Simulation summary

HfO2 with the monoclinic P21/c structure and 12.5% cationic substitution by Ti, clamped to the polar phase's (001) plane at +2% biaxial strain, in its own lowest orientation, one quasi-random Hf28Ti4O64 cell by HSE06 on r2SCAN+rVV10 geometries (remark: not checked against measurements) -> ΔE relative to the polar Pca2_1 film -85.8 meV per formula unit
P42/nmc-phase HfO2 whose cation sites are 6.25% Sc and whose O sites are 1.56% vacant, the vacancies compensating the dopant, clamped to the polar phase's (001) plane at -1% biaxial strain, in its own lowest orientation, one quasi-random Hf30Sc2O63 cell by DFT-PBEsol (remark: the same calculation in r2SCAN+rVV10 missed its lab check) -> ΔE relative to the polar Pca2_1 film 54.7 meV per formula unit